Computed values

At the r2SCAN+SOC level, Pb4MgS2Se3 (R-3m) (remark: doubtful: the gap is so narrow that the bands may be inverted) shows a mean electron mass of 0.28 electron masses.
At the MS-PBEl level, PdAu3Ga6 (P3m1) (external pressure of 12 GPa) shows a computed band gap of 0.00 eV.
According to r2SCAN, Hf4Pt3Au (Pm) has a volume of 19.0 Å³ per atom.
According to PET-OMat-S (machine-learned potential), Lu2Pt5Si2 (P4/mmm) has a shear modulus (Hill average) of 58.01 GPa, a Young's modulus (Hill average) of 155.8 GPa, an elastic constant C11 of 216.2 GPa, an elastic constant C12 of 112.5 GPa, an elastic constant C13 of 147.1 GPa and an elastic constant C33 of 260.0 GPa.